Simulation summary

Ga2Sc4S [C2/m, #12] / DFT (r2SCAN) / Sc–S nearest-neighbor distance 2.53 Å / closest Ga–Ga contact distance 2.55 Å
Au4AgSr2Si3 [P-4m2, #115] / DFT (r2SCAN) / E_f -0.48 eV/atom
In2Pd4Ba [I4/mcm, #140] / DFT (r2SCAN) / ε2 at 3 eV excluding the intraband (Drude) term 10 / ε2 at 5 eV excluding the intraband (Drude) term 4.2
VRhPt2 [Amm2] / DFT (r2SCAN) / electric field gradient Vzz at Rh 3.09 ×10²¹ V/m² / electric field gradient asymmetry η at the rhodium nucleus 0.03
TaMnCa2O6 [P2_1/m, #11] / r²SCAN+U / ⟨μ_spin(Mn)⟩ including induced moments 4 Bohr magnetons
YbCaAsCl [R3m, #160] / r²SCAN+rVV10 / Fermi-level density of states 0.38 per eV per atom
CaLaTi2O6 [Pc] / r²SCAN+U / hole band mass in a direction inclined at 14° to [001] 1.5 mₑ / mh at 14° to the (100) plane normal 3.8 mₑ / hole effective mass along the b axis 5.2 mₑ
NaAsSe3 [P2_1, #4] / r²SCAN+rVV10 / energy offset between the first and second valence bands 0.00 eV
Th3Pt [Cmcm] / DFT (r2SCAN) / cell volume per atom 28.9 Å³/atom
Hf3Pd2Si4 [C2/m] / DFT (r2SCAN) / unscreened Drude ħω_p 3.06 eV / smallest principal value of unscreened ħω_p 2.80 eV / lowest plasmon energy 18.69 eV / αs (opaque sample) 45 % / T_vis of a 10 nm film 24 % / hyperbolic spectral bandwidth Δ(ħω) 0.00 eV
NiTeO2 [P1, #1] / r²SCAN+U / Te–O nearest-neighbor distance 1.91 Å / Ni–O nearest-neighbor distance 1.97 Å
Sr6AsN2I3 [C2/m, #12] / r²SCAN+rVV10 shifted to the HSE06 gap / refractive index na at 589 nm 2.46 / refractive index along the b axis at 589 nm 2.46 / RI (λ = 589 nm, ⊥ ab plane) 2.47